r2SCAN run on Au2GaAsSe4 (I-4, #82), on the lattice of Ag2GaAsSe4 finished: median energy of optical transitions = 2.238 eV
r2SCAN run on Ba3CdO4 (Amm2), on the lattice of Ba3PbO4 finished: median energy of optical transitions = 7.096 eV
HLE17 run on cubic LaInO3 (remark: doubtful) finished: median energy of optical transitions = 5.323 eV
HSE06+BSE run on RhBiSe (P213, #198) finished: median energy of optical transitions = 2.229 eV
r2SCAN run on ordered GeTe0.5S1.5 (C2, #5), -1% uniaxial strain along [010] finished: median energy of optical transitions = 5.203 eV, strain energy = 0.294 meV atom⁻¹, uniaxial stress (+ tensile, − compressive) = -0.251 GPa
MS1 run on YLuN2 (P-3m1), at 12 GPa (remark: doubtful: the cell isn't fully relaxed) finished: median energy of optical transitions = 3.117 eV
r2SCAN run on KAuSe2O8 (P-1, #2) finished: median energy of optical transitions = 7.767 eV
PBEsol run on Cs3ScF6 (Fm-3m, #225) (remark: doubtful: two programs disagree under PBEsol) finished: median energy of optical transitions = 12.94 eV
r2SCAN run on MgTe (F-43m), -4.5% uniaxial strain along [111] finished: median energy of optical transitions = 5.564 eV, strain energy = 10.46 meV atom⁻¹, uniaxial stress (+ tensile, − compressive) = -2.135 GPa
LDA run on SiSe2 (P-3m1, #164) finished: median energy of optical transitions = 4.631 eV
SCAN run on PbSrPBr (R3m) finished: median energy of optical transitions = 4.423 eV
r2SCAN run on CaZnCdSO6 (R3, #146) finished: median energy of optical transitions = 10.26 eV
r2SCAN run on ordered Mg0.5Zn0.5GaAlO4 (Imm2, #44), -1.5% biaxial strain in the (001) plane, other dimensions held finished: median energy of optical transitions = 12.33 eV, strain energy = 6.560 meV atom⁻¹, mean in-plane normal stress in the tension-positive convention = -6.969 GPa
r2SCAN run on NaBrF2 (R-3m, #166), -1.2% biaxial strain in the (0001) plane finished: median energy of optical transitions = 8.594 eV, strain energy = 1.052 meV atom⁻¹, mean in-plane normal stress in the tension-positive convention = -0.551 GPa
HSE06+BSE run on KBaP (F-43m, #216) finished: median energy of optical transitions = 3.562 eV
PBEsol run on BaAlInPo4 (P422, #89) finished: median energy of optical transitions = 2.953 eV, E − E(I222 ordering) = 1.843 meV atom⁻¹
rev-vdW-DF2 run on beta-SnS (Cmcm), +1.6% uniaxial strain along [010] finished: median energy of optical transitions = 2.515 eV, strain energy = 0.850 meV atom⁻¹, uniaxial stress (+ tensile, − compressive) = 0.773 GPa
r2SCAN run on MgY2HfO6 (R3, #146) finished: median energy of optical transitions = 9.720 eV
r2SCAN run on TlNbF8 (Amm2) finished: median energy of optical transitions = 8.980 eV
PBEsol run on CsVBr6 (F-43m) finished: median energy of optical transitions = 1.117 eV
MS2 run on Ca2HfGeO6 (I4/m, #87) finished: median energy of optical transitions = 9.225 eV
SCAN+rVV10 run on GaVO4 (P2/c) finished: median energy of optical transitions = 4.738 eV
r2SCAN run on PbGeP2 (I-42d, #122) finished: median energy of optical transitions = 2.481 eV
r2SCAN+rVV10 run on MgB2GeO6 (R-3, #148) finished: median energy of optical transitions = 12.85 eV